We ran rev-vdW-DF2 on Bi2 Sb1 Te3 (P3̄m1) and found that its cell volume per atom is 34.0 Å3/atom.